## Fe2CoP6 (space group P-1)
r²SCAN results
modulus of rigidity: 154 GPa
elastic modulus: 360 GPa

## Ta2PaB3O12 (space group I41/amd)
r²SCAN results
modulus of rigidity: 116 GPa
elastic modulus: 302 GPa

## GaGeAs (space group Pmn21)
r²SCAN+rVV10 results
modulus of rigidity: 50 GPa
elastic modulus: 122 GPa

## In17ScN18 (space group R3m)
r²SCAN+rVV10 results
modulus of rigidity: 54 GPa
elastic modulus: 145 GPa

## GaAg2Rb2CsS4 (space group P21/c)
r²SCAN+rVV10 results
modulus of rigidity: 7 GPa
elastic modulus: 19 GPa

## mercury(II) hexafluorosilicate (space group R-3)
r²SCAN results
modulus of rigidity: 15 GPa
elastic modulus: 39 GPa

## Ni2BaGe2 (space group I4/mmm)
r²SCAN results
modulus of rigidity: 18 GPa
elastic modulus: 49 GPa

## Sc5As4Te (space group Immm)
r²SCAN results
modulus of rigidity: 59 GPa
elastic modulus: 143 GPa

## Be3MgO4 (space group Pmn21)
r²SCAN results
modulus of rigidity: 107 GPa
elastic modulus: 271 GPa

## Co2YSi2 (space group C2/m)
r²SCAN results
modulus of rigidity: 80 GPa
elastic modulus: 199 GPa

## LiTi6C5O2 (space group R-3m)
r²SCAN results
modulus of rigidity: 144 GPa
elastic modulus: 351 GPa

## V3B2 (space group P4/mbm)
r²SCAN results
modulus of rigidity: 214 GPa
elastic modulus: 509 GPa

## ScZrP2 (space group P4/mmm)
r²SCAN results
modulus of rigidity: 81 GPa
elastic modulus: 198 GPa

## Hf19N18 (space group R-3)
r²SCAN results
modulus of rigidity: 160 GPa
elastic modulus: 401 GPa

## In4P2Te3 (space group Imm2)
r²SCAN+rVV10 results
modulus of rigidity: 21 GPa
elastic modulus: 54 GPa

## CuPd3O4 (space group P2/m)
r²SCAN+U results
modulus of rigidity: 39 GPa
elastic modulus: 108 GPa

## Ta4Ca3N8 (space group R-3m)
r²SCAN results
modulus of rigidity: 140 GPa
elastic modulus: 337 GPa

## TiVC2 (space group Pmmn)
r²SCAN results
modulus of rigidity: 212 GPa
elastic modulus: 512 GPa

## FeMnSi4 (space group Cmce)
r²SCAN results
modulus of rigidity: 128 GPa
elastic modulus: 309 GPa

## Cr12Ni8TlCs7O48 (space group R3)
r²SCAN+U results
modulus of rigidity: 37 GPa
elastic modulus: 92 GPa

## Al2Te5 (space group I4/m)
r²SCAN+rVV10 results
modulus of rigidity: 21 GPa
elastic modulus: 48 GPa

## sulvanite-type Cu3TaSe4 (space group P-43m)
r²SCAN results
modulus of rigidity: 24 GPa
elastic modulus: 60 GPa

## Nb3Be2Ga2Si2 (space group Immm)
r²SCAN results
modulus of rigidity: 117 GPa
elastic modulus: 283 GPa

## TaNi2Tm3O9 (space group P21/c)
r²SCAN+U results
modulus of rigidity: 88 GPa
elastic modulus: 227 GPa